| Crystal | System | Functional | Remark | Result |
|---|---|---|---|---|
| Cu(111) (clean surface) | reaction [CH3O3S]* + Ru(tmm)(CO)3 → [CH3O3S]Ru(tmm)(CO)2* + CO (Ru(tmm)(CO)3 = tricarbonyl(trimethylenemethane)ruthenium) at a full inhibitor layer of methanesulfonic acid (bound by MeSO3H → CH3SO3* + ½ H2; 5.4 per nm²), less one molecule per cell,, surface cell area 1.48 nm² | optB88-vdW//r2SCAN+rVV10 | not checked against measurements; the reference layer relaxed to a lower form | transition-state energy (relative to the separated reactants) 1.02 eV; activation barrier (from the adsorbed state) 1.77 eV; reaction energy (from the separated reactants to the adsorbed products) 0.51 eV; reaction energy (from the separated reactants to the separated products) 0.85 eV |
| amorphous SiO2 surface bearing 4.1 OH groups per nm² | reaction O-[C3H9Si]* + MoOCl4 → O-MoCl4(O[C3H9Si])* at a full inhibitor layer of (dimethylamino)trimethylsilane (bound by SiMe3(NMe2) + H* → SiC3H9* + C2H7N; 2.8 per nm²), surface cell area 1.45 nm² | rev-vdW-DF2//r2SCAN+rVV10 | not checked against measurements; one patch of a glass that a learned potential made; the slab has a lower form | transition-state energy (relative to the separated reactants) 1.58 eV; activation barrier (from the adsorbed state) 2.03 eV; reaction energy (from the separated reactants to the adsorbed products) 0.13 eV |
| amorphous HfO2 surface bearing 6.7 OH groups per nm² | reaction [C2H5O]* + Ru(EtCp)2 → EtCp* + [C2H5O]Ru(EtCp) (Ru(EtCp)2 = bis(ethylcyclopentadienyl)ruthenium) at a full inhibitor layer of ethanol (bound by EtOH + OH* → C2H5O* + H2O; 5.9 per nm²), surface cell area 1.19 nm² | rev-vdW-DF2//r2SCAN+rVV10 | not checked against measurements; an inhibitor lifts off the surface, over an unknown barrier; from a constrained structure, not a true saddle; one patch of a glass that a learned potential made | transition-state energy (relative to the separated reactants) 4.09 eV; activation barrier (from the adsorbed state) 4.80 eV |
| amorphous Si3N4 with 4.3 NH2 and 4.3 NH per nm² | reaction [C5H9O2]* + Ru(tmm)(CO)3 → [C5H9O2]Ru(tmm)(CO)2* + CO (Ru(tmm)(CO)3 = tricarbonyl(trimethylenemethane)ruthenium) at a full inhibitor layer of pivalic acid (bound by tBuCOOH + NH2* → C5H9O2* + NH3; 3.4 per nm²), less one molecule per cell,, 1.16 nm² cell | HSE06-D3(BJ)//r2SCAN+rVV10 | not checked against measurements; its edge-sharing tetrahedra may be unusually reactive; one patch of a glass that a learned potential made; the slab has a lower form | transition-state energy (relative to the separated reactants) 1.18 eV; activation barrier (from the adsorbed state) 1.90 eV; reaction energy (from the separated reactants to the adsorbed products) 0.91 eV; reaction energy (from the separated reactants to the separated products) 0.93 eV |
| amorphous Al2O3 surface bearing 7.2 OH groups per nm² | reaction O-H* + Ru(EtCp)2 → O-Ru(EtCp)* + EtCpH (Ru(EtCp)2 = bis(ethylcyclopentadienyl)ruthenium) at a full inhibitor layer of (dimethylamino)trimethylsilane (bound by SiMe3(NMe2) + H* → SiC3H9* + C2H7N; 2.7 per nm²), less one molecule per cell,, surface cell area 1.11 nm² | r2SCAN+rVV10 | not checked against measurements; an unconfirmed saddle; one patch of a glass that a learned potential made; the slab has a lower form | transition-state energy (relative to the separated reactants) 1.90 eV; activation barrier (from the adsorbed state) 2.82 eV; shift of the transition-state energy by the inhibitor (inhibited less uninhibited surface, each at its best site) 1.03 eV |
| amorphous Ta2O5 with 4.7 OH per nm² | reaction MoOF4 → MoOF3* + F*, 1.27 nm² cell | ωB97M-V//r2SCAN+rVV10 | r2SCAN+rVV10 missed its lab check on barriers; one patch of a glass that a learned potential made; the slab has a lower form | transition-state energy (relative to the separated reactants) -1.26 eV |
| bare Ru(0001) | reaction Hf(NMe2)4 → C8H23HfN4* + H* (by C-H scission; Hf(NMe2)4 = tetrakis(dimethylamido)hafnium) at a full inhibitor layer of HCOOH (bound by HCOOH → CHO2* + ½ H2; 7.6 per nm²), less one molecule per cell,, 1.57 nm² cell | rev-vdW-DF2//r2SCAN+rVV10 | not checked against measurements; the inhibitors move aside, over an unknown barrier | transition-state energy (relative to the separated reactants) -0.20 eV; activation barrier (from the adsorbed state) 0.58 eV; shift of the transition-state energy by the inhibitor (inhibited less uninhibited surface, each at its best site) 2.64 eV; reaction energy (from the separated reactants to the adsorbed products) -0.80 eV |
| Mo(110) (clean surface) | reaction [C4H9S]* + Mo(C6H6)2 → [C4H9S]Mo(C6H6)* + C6H6 at a full inhibitor layer of butanethiol (bound by BuSH → C4H9S* + ½ H2; 5.9 per nm²), less one molecule per cell,, surface cell area 1.54 nm² | r2SCAN+rVV10 | not checked against measurements; a structure isn't fully relaxed; from a constrained structure, not a true saddle; its electronic state is in doubt | transition-state energy (relative to the separated reactants) 4.87 eV |
| Pt(111) (clean surface) | reaction Hf(NMe2)4 → C8H23HfN4* + H* (by C-H scission; Hf(NMe2)4 = tetrakis(dimethylamido)hafnium) at a full inhibitor layer of trimethoxy(propyl)silane (bound by Si(nPr)(OMe)3 → SiC6H15O3* + ½ H2; 1.8 per nm²), less one molecule per cell,, surface cell area 1.67 nm² | rev-vdW-DF2//r2SCAN+rVV10 | not checked against measurements | transition-state energy (relative to the separated reactants) -1.89 eV; activation barrier (from the adsorbed state) 0.84 eV; shift of the transition-state energy by the inhibitor (inhibited less uninhibited surface, each at its best site) 0.87 eV; reaction energy (from the separated reactants to the adsorbed products) -2.71 eV |
| fluorosilicate glass (SiOF) with 7% F (modelled as Si36F8O68) | reaction Si-F + HCl → Si-Cl + HF of one molecule with one Si-F bond, mean over 3 typical bonds | PBE0-D3(BJ) on r2SCAN+rVV10 geometries | barely checked against measurements; the glass is a bond-switching model; probably about 0.2 eV too low, to judge by coupled cluster on molecules | transition-state energy (relative to the free gas and the empty glass) 1.65 eV; activation barrier (from the molecule's lowest state beside the bond) 1.99 eV |
| W(110) (clean surface) | reaction Mo(CO)6 → Mo(CO)5* + CO* at a full inhibitor layer of benzaldehyde (bound by benzaldehyde → C7H5O* + ½ H2; 2.0 per nm²), less one molecule per cell,, surface cell area 1.48 nm² | r2SCAN+rVV10 | not checked against measurements; from a constrained structure, not a true saddle | transition-state energy (relative to the separated reactants) -5.39 eV; activation barrier (from the adsorbed state) 0.01 eV; shift of the transition-state energy by the inhibitor (inhibited less uninhibited surface, each at its best site) 0.21 eV |
| TiN(100) (clean surface) | reaction [C4H7O]* + Mo(NtBu)2(NMe2)2 → NMe2* + [C4H7O]Mo(NtBu)2(NMe2)* (Mo(NtBu)2(NMe2)2 = bis(tert-butylimido)bis(dimethylamido)molybdenum) at a full inhibitor layer of butanal (bound by butanal → C4H7O* + ½ H2; 5.6 per nm²), surface cell area 1.78 nm² | r2SCAN+rVV10 | not checked against measurements; from a constrained structure, not a true saddle | transition-state energy (relative to the separated reactants) 5.05 eV |
| amorphous Ga2O3 | reaction Ga-O + H2O → Ga-OH + H-O of one molecule with one Ga-O bond, mean over 3 typical bonds | PBE0-D3(BJ) on r2SCAN+rVV10 geometries | barely checked against measurements; a learned potential made the glass; probably about 0.2 eV too low, to judge by coupled cluster on molecules; the search is unsure in glasses with a metal; many such bonds gave no path; at some sites the attacked bond doesn't fully break | transition-state energy (relative to the free gas and the empty glass) 1.46 eV |